Simulation summary

Calculations on Mn$_2$SnS$_6$ [C2/m, no. 12] with r2SCAN+rVV10 yield an average electron effective mass of 1.70 m₀. Calculations on LiMoO$_2$(AsO$_4$) [P2$_1$, no. 4] with r2SCAN yield an average electron effective mass of 2.70 m₀. Calculations on C$_{15}$H$_{13}$ClO$_4$ [P$\bar{1}$, no. 2] with r2SCAN+rVV10 yield an average electron effective mass of 5.40 m₀. With r2SCAN+rVV10, we obtain for AgP$_{15}$ [P$\bar{1}$, no. 2] an average electron effective mass of 0.90 m₀. Calculations on C28H28O2P2 [P-1] with r2SCAN+rVV10 yield an average electron effective mass of 4.40 m₀. With r2SCAN, we obtain for cesium trivanadate (CsV$_3$O$_8$) [P2$_1$/m, no. 11] an average electron effective mass of 3.10 m₀. Calculations on CaGdCuSe$_2$S [Cmcm, no. 63] with r2SCAN yield an average electron effective mass of 0.71 m₀. With r2SCAN+rVV10, we obtain for C$_{24}$H$_{10}$N$_2$Na$_2$O$_{18}$Zn$_4$ [C2/m, no. 12] an average electron effective mass of 17.00 m₀. With r2SCAN, we obtain for lead metaantimonate (PbSb$_2$O$_6$) [P$\bar{3}$1m, no. 162] an average electron effective mass of 0.44 m₀. With r2SCAN+U, we obtain for Li$_4$CuNi$_3$O$_8$ [C2/m, no. 12] an average electron effective mass of 3.80 m₀. With r2SCAN+rVV10, we obtain for C$_7$H$_7$CuINO [P2$_1$2$_1$2$_1$, no. 19] an average electron effective mass of 11.00 m₀. Calculations on Ga2TeSeS [No. 9] with r2SCAN+rVV10 yield an average electron effective mass of 0.20 m₀.